Computed values

crystal  symmetry  functional  volume [Å³ per atom]
Y5AgSe8  I-4  SevenNet-0 (machine-learned potential)  23.9